DFT results

Task: estimate the TM result for the (010) facet of Pd4Te in Fdd2 (film thickness 9.9 Å).
Answer: work function 4.56 eV

Task: estimate the BEEF-vdW result for Pd2PtFe2Mn in P-1.
Answer: calculated band gap 0.00 eV

Task: estimate the r2SCAN+D3(BJ) result for As-site Se in Ga3InP2As2 in Amm2 (1 out of 8).
Answer: substitution energy 0.52 eV

Task: estimate the PET-OMat-S (machine-learned potential) result for Ni4CuAuAl10 in C2.
Answer: volume 13.9 Å³/atom